formula, case, theory, remark, result
PH3 adsorbed on bare Ru(10-10), "coverage 1.09 per nm², intact", RPBE, "the same calculation in r2SCAN+rVV10 missed its lab check; at best metastable, as a reacted form is lower in r2SCAN+rVV10", adsorption energy (negative if bound) -1.20 eV
SiH2I2 adsorbed on GaN(0001) with OH on 3/4 of the top Ga atoms and H2O on the remaining 1/4, "coverage 0.95 per nm², intact", ωB97M-V//r2SCAN+rVV10, "not checked against measurements; the slab has an unscreened polarization field; the surface is metastable, as it has a lower form; at best metastable, as a reacted form is lower in r2SCAN+rVV10; a bond of the surface opens", adsorption energy (negative if bound) -0.82 eV
Co(EtCp)2 adsorbed on Si-terminated CoSi2(111) precovered with 4.0 CH3 per nm², 1.49 nm² cell, r2SCAN+rVV10//rev-vdW-DF2, "the same calculation in rev-vdW-DF2 missed its lab check on clean surfaces; includes a transfer of charge that depends on the cell, and is probably overstated", adsorption energy (negative if bound) -1.04 eV; change in adsorption energy from the clean surface (positive if weaker) 0.92 eV
"NH2 adsorbed on hydroxylated m-ZrO2(001), 7.5 bridging OH nm⁻²", "coverage 0.93 per nm², intact", ωB97M-V//r2SCAN+rVV10, not checked against measurements, adsorption energy (negative if bound) -0.89 eV
hexafluorobutadiene adsorbed on bare In0.5Ga0.5As(110), "coverage 0.69 per nm², intact", ωB97M-V//r2SCAN+rVV10, the same calculation in r2SCAN+rVV10 missed its lab check; the alloy is an ordered stand-in, adsorption energy (negative if bound) -1.36 eV
O2 adsorbed on Rh(111) precovered with 9.9 CO per nm², 1.01 nm² cell, rev-vdW-DF2, this method missed its lab check on clean surfaces, adsorption energy (negative if bound) -1.03 eV
MoH2Cp2 adsorbed on Mo(111), -, r2SCAN+rVV10//rev-vdW-DF2, "the same calculation in rev-vdW-DF2 missed its lab check; an adsorbate's ring lies on the surface, and has nearly left its metal; some starts fell apart, so it may be short-lived", "adsorption energy (negative if bound) -5.76 eV; formation energy (against Mo(s), CH4(g) and H2(g)) 7.41 eV"
IrCp(CO)2 adsorbed on Ir(100), -, rev-vdW-DF2, "this method missed its lab check; an adsorbate's ring lies on the surface, and has nearly left its metal", "adsorption energy (negative if bound) -4.70 eV; formation energy (against Ir(s), CH4(g), H2O(g) and H2(g)) 5.63 eV"